Simulation summary

Task: estimate the rev-vdW-DF2 result for an ordered monolayer of the alcohol C8H18O (R-OH → RO* + H*, R = octyl, H* on a surface anion) on bare rutile GeO2(110) (3.74 molecules per nm², 2 per cell) (remark: not checked against measurements; sensitive to the slab's thickness; protons moved, so the layer isn't quite the equation's product).
Answer: reaction energy per molecule relative to the uncoated surface and gas-phase molecules (negative = favorable) -2.03 eV and SAM formation energy per area vs the unfunctionalized surface and gas-phase precursor (favorable when negative) -7.6 eV/nm²